Task: estimate the RPBE//rev-vdW-DF2 result for SiH2Cl2(ads) → SiHCl2(ads) + H(ads) on Mo3Si(110) (Si termination, Si precoverage 8.9 nm⁻²) (1.35 nm² surface supercell) (remark: not checked against measurements).
Answer: ΔE of reaction with adsorbates at infinite separation -0.88 eV

Q: What does rev-vdW-DF2 on r2SCAN+rVV10 geometries give for the reaction Si-O + H2 → Si-H + H-O of one molecule with one Si-O bond in amorphous SiOₓ with x = 1.75 (modelled as Si40O70) (at one 1.62 Å bond picked as typical, with the attacked Si bonded to 4 O, and the leaving O to 2 Si at an angle of 125° to the bond) (remark: the same calculation in r2SCAN+rVV10 missed its lab check on reaction energies; the glass is a bond-switching model)?
A: The reaction energy ΔE referenced to the isolated molecule and the bare glass, negative if favorable is 1.61 eV.

Task: estimate the rev-vdW-DF2 result for the reaction HBr* → Br* + H* on Si/Ti-terminated C54-TiSi2(131) (axes a < b < c) (remark: not checked against measurements).
Answer: ΔE of reaction with adsorbates at infinite separation -1.65 eV

Task: estimate the r2SCAN+rVV10//rev-vdW-DF2 result for Al(CH3)* + H* → Al* + CH4* on the Al-terminated NiAl(100) surface (remark: this method puts whole depositions too far uphill).
Answer: ΔE of reaction with adsorbates at infinite separation 0.47 eV

Task: estimate the r2SCAN+rVV10 result for the reaction Ga-O + HBr → Ga-Br + H-O of one molecule with one Ga-O bond in InGaZnO4 (amorphous) (at a representative 1.84 Å Ga–O bond, with the attacked Ga coordinated by 4 O, and the leaving O by 2 Ga and 1 Zn at 118° and 122° to that bond) (remark: this method missed its lab check on reaction energies; a learned potential made the glass; other bonds change too; the search is unsure in glasses with a metal; the molecule falls apart with no barrier; the attacked bond doesn't fully break; includes a lasting rearrangement of the glass).
Answer: reaction energy ΔE referenced to the isolated molecule and the bare glass, negative if favorable 1.79 eV

Task: estimate the r2SCAN+rVV10//rev-vdW-DF2 result for the reaction hfac* + H2O2* → Hhfac* + OOH* on Cu(111) (Hhfac: hexafluoroacetylacetone (enol), hfac: hexafluoroacetylacetonate) (remark: not checked against measurements).
Answer: ΔE of reaction with adsorbates at infinite separation 0.17 eV

Task: estimate the rev-vdW-DF2 result for the dissociation of adsorbed COOH into adsorbed CO and OH on Si-terminated ZrSi2(021) (lattice parameters c < a < b) (remark: not checked against measurements).
Answer: ΔE of reaction with adsorbates at infinite separation -0.75 eV

Task: estimate the r2SCAN+rVV10//rev-vdW-DF2 result for the reaction AlF3* → AlF2* + F* on Rh(100) (remark: this method puts whole depositions too far uphill).
Answer: ΔE of reaction with adsorbates at infinite separation 0.71 eV

Task: estimate the RPBE//rev-vdW-DF2 result for the elementary step CH3CH2OH* → CH3CHOH* + H* on PF3-covered Mo(110) with 3.6 preadsorbed PF3 per nm² (1.12 nm² surface supercell) (remark: not checked against measurements).
Answer: ΔE of reaction with adsorbates at infinite separation 0.28 eV

Task: estimate the optB88-vdW//rev-vdW-DF2 result for the elementary step AlH(CH2CHCH2)* + * → Al(CH2CHCH2)* + H* on Ni2Al3(10-11) with Al termination (remark: this method puts whole depositions too far uphill).
Answer: ΔE of reaction with adsorbates at infinite separation 0.11 eV

Q: What does optB88-vdW//rev-vdW-DF2 give for the reaction Mo(N(CH3)2)* + H* → Mo* + HN(CH3)2* on Mo/Si-terminated tetragonal MoSi2(110) (remark: this method puts whole depositions too far uphill)?
A: The ΔE of reaction with adsorbates at infinite separation is 0.30 eV.

Task: estimate the rev-vdW-DF2 result for the elementary step CH3CH2I* → CH2CH2I* + H* on EtCp-covered Ir(111) (1.9 EtCp nm⁻²) (1.61 nm² surface supercell) (remark: not checked against measurements).
Answer: ΔE of reaction with adsorbates at infinite separation 0.04 eV

Q: What does rev-vdW-DF2//r2SCAN+rVV10 give for the reaction I* + H* → HI(g) (recombinative desorption) at facing atoms of two dimer rows (Ge-I and Ge-H) on (001)-(2×1) surface of Si, clean away from the reaction site (surface cell area 2.36 nm²) (remark: not checked against measurements; a state with two lone dangling bonds may have a lower, spin-polarized form)?
A: The reaction energy including product desorption is 1.61 eV.

Q: What does r2SCAN+rVV10//rev-vdW-DF2 give for chlorine-assisted activation HI* + Cl* → HCl* + I* on Ru(0001) precovered with 5.9 Cl per nm² (1.02 nm² surface supercell) (remark: not checked against measurements)?
A: The ΔE of reaction with adsorbates at infinite separation is -0.56 eV.

Q: What does rev-vdW-DF2 give for the reaction Ru(chd)(CO)3* → Ru(cyclo[CH2CHCHCHCHCH])(CO)3* + H* on Al/Ru-terminated RuAl(110) (chd: 1,3-cyclohexadiene) (remark: this method puts whole depositions too far uphill; a ligand is bound by another atom than usual)?
A: The ΔE of reaction with adsorbates at infinite separation is -0.35 eV.

Q: What does rev-vdW-DF2//r2SCAN+rVV10 give for the etch step (*Ge)2(*GeH)Ge(OH) + HBr(g) → (*Ge)2(*GeH)GeBr + H2O(g) (HBr replacing OH) on Ge(100)-(2×1), with one OH and one H on each dimer, and every OH on the same side of the row (at the Ge that starts bonded to O at 1.80, Ge at 2.44, Ge at 2.45 and Ge at 2.52 Å, whose 1.80 Å bond breaks, 1.28 nm² cell) (remark: not checked against measurements)?
A: The reaction energy from separated reactants to separated products is -0.84 eV, the energy of the adsorbed products relative to the separated reactants is -1.41 eV and the E_des of the gaseous product is 0.57 eV.

Task: estimate the optB88-vdW//rev-vdW-DF2 result for the breakdown of surface-bound CH3NC(CH3)NCH2 to adsorbed CH3NC(CH3)N and CH2 fragments on (010)-oriented ScSi (Sc/Si surface termination, unit cell edges c < a < b) (remark: not checked against measurements).
Answer: ΔE of reaction with adsorbates at infinite separation -0.08 eV

Q: What does ωB97M-V//r2SCAN+rVV10 give for the ligand transfer O* + SOF2 → O-SOF* + F*, which hands F to a top In atom (originally bonded to 5 O) on In2O3 (bixbyite), (111) surface, no adsorbates (surface unit cell of 1.78 nm²) (remark: not checked against measurements)?
A: The reaction energy from the separated reactants to the product is -0.95 eV.

Task: estimate the RPBE//r2SCAN+rVV10 result for the reaction O-H* + TiCl4 → O-TiCl3* + HCl (first ligand exchange) on GaN(0001) with OH on 75% and H2O on 25% of the top-layer Ga atoms (surface cell area 1.05 nm²) (remark: not checked against measurements; the polar slab has an unscreened field).
Answer: reaction energy ΔE, separated reactants → separated products, at the most favorable site found 0.01 eV

Q: What does r2SCAN+rVV10//rev-vdW-DF2 give for CH3CH2CH2* → CH3CHCH2* + H* on the Al-terminated D0₂₃ ZrAl3(110) surface (remark: not checked against measurements)?
A: The ΔE of reaction with adsorbates at infinite separation is 0.14 eV.

Q: What does RPBE//r2SCAN+rVV10 give for the etch step *NH + HI(g) → I (held as an anion, near the surface but with no covalent bond to it) + *NH-H (HI splitting its H-I bond) on OH- and H-covered (10-10) face of AlN (one OH on each topmost aluminum, one H on each topmost nitrogen) (0.93 nm² supercell) (remark: not checked against measurements; other bonds change too; the surface is metastable, as it has a lower form)?
A: The reaction energy from separated reactants to product is -0.18 eV.

Task: estimate the rev-vdW-DF2 on r2SCAN+rVV10 geometries result for the reaction Si-O + HBr → Si-Br + H-O of one molecule with one Si-O bond in amorphous Hf2Si2O5N2 (at one 1.6 Å bond picked for a low transition state and for a low product, with the attacked Si bonded to 3 O and 1 N, and the leaving O to 1 Si and 1 Hf at an angle of 137° to the bond) (remark: the same calculation in r2SCAN+rVV10 missed its lab check on reaction energies; a learned potential made the glass; other bonds change too; the search is unsure in glasses with a metal; the attacked bond doesn't fully break).
Answer: reaction energy ΔE referenced to the isolated molecule and the bare glass, negative if favorable 0.10 eV

Task: estimate the r2SCAN+rVV10 result for the reaction Se-Se + HF → Se-F + H-Se of one molecule with one Se-Se bond in amorphous As2Se3 (at one 2.35 Å bond picked for a low transition state, with the attacked Se bonded to 1 Se and 1 As, and the leaving Se to 1 Se and 1 As at an angle of 92° to the bond) (remark: this method missed its lab check on reaction energies; a learned potential made the glass; the attacked bond doesn't fully break).
Answer: reaction energy ΔE referenced to the isolated molecule and the bare glass, negative if favorable 1.08 eV

Q: What does rev-vdW-DF2 give for the reaction Al(N(CH3)2)* → Al* + N(CH3)2* on Al/Cu-terminated η2-CuAl(001) (axes b < c < a) (remark: this method puts whole depositions too far uphill)?
A: The ΔE of reaction with adsorbates at infinite separation is 0.25 eV.